First-principles data

crystal, space group, case, expt., theory, remark, result
trigonal Sc2C, P-3m1, "B incorporated on the C sublattice, 1 in 9", -, PBEsol, -, substitution energy E_sub 1.42 eV
(001) tetragonal ZnTa2O6 surface, P4_2/mnm, 9.2 Å film, -, HSE06, -, conduction band minimum below the vacuum level 4.32 eV
KMnCl3, P21/m, "neutral Mn interstitial, 30-atom cell", -, r2SCAN+rVV10, not the ground state, calculated largest Eg near the Fermi energy 0.859 eV; calculated energy of the lowest unoccupied state relative to the highest occupied state 0.663 eV
InSb5Se4Te5, Cm, -, -, MACE-MPA-0+D3(BJ) (machine-learned potential), -, atomic volume 29.2 Å³/atom
IrRhPd, P-3m1, "(10-10) surface, 7.0 Å film", -, BEEF-vdW, doubtful: it includes the strain energy of another functional's geometry, surface energy per unit area 2.17 J/m2
(101) tetragonal Ta5Mo4 surface, I4/mmm, 12.1 Å film, -, r²SCAN, -, work function Φ 3.81 eV
(110) tetragonal Ir2ZnGa surface, P4/mmm, 10.6 Å film, -, TM, doubtful, density of states N(E) averaged over approximately EF ± 0.2 eV 0.491 states/eV per atom
(11-20) rhombohedral BaSnO3 surface, R-3, 5.7 Å film, BaSnO3 (Pm-3m): electron affinity 3.91 eV, r2SCAN+D3(BJ), -, conduction band minimum below the vacuum level 2.61 eV
LaYP2, R-3m, "neutral La vacancy, 28-atom cell", -, r²SCAN, -, mean radial displacement of the defect's first coordination shell (positive outward) 0.097 angstrom; largest displacement of a host atom 0.102 angstrom
Heusler Co2MnGa, -, "Cu incorporated on the Mn sublattice, 1 in 8", -, PBEsol, -, substitution energy E_sub 0.88 eV
wurtzite AlN, P6_3mc, "Se incorporated on the N sublattice, 1 in 24", -, LDA, doubtful: it includes the strain energy of another functional's geometry, substitution energy E_sub 6.58 eV
tetragonal HfNi2Cu, I4/mmm, "Zr incorporated on the Hf sublattice, 1 in 8", -, PBEsol, -, substitution energy E_sub 0.16 eV
V2W5C2N5, P3m1, "Mo substituting for W (site 4 of 5), 20% Mo", -, PBEsol+DMFT, -, largest local d moment surviving at long times in the paramagnet 0.086 Bohr magnetons; largest instantaneous d-shell magnetic moment 1.720 Bohr magnetons
hexagonal LaMn3Ge2, P6_3/mmc, -, -, PBEsol+DMFT, -, largest local d moment surviving at long times in the paramagnet 2.783 Bohr magnetons; largest instantaneous d-shell magnetic moment 3.129 Bohr magnetons
rhombohedral Hf4CrN5, R-3m, -, -, PBEsol+DMFT, -, largest local d moment surviving at long times in the paramagnet 2.231 Bohr magnetons; largest instantaneous d-shell magnetic moment 2.628 Bohr magnetons
orthorhombic Hf4Zr2GaSb2, Amm2, -, -, r²SCAN, -, incompressibility 125 GPa